Computed values

compound, space group, theory, formation energy per atom [eV atom⁻¹]
tetragonal IrRuNi4Al6, "I4mm, #107", optB88-vdW, -0.72
tetragonal ScIr2Co, "P4/mmm, #123", GGA-PBEsol, -0.43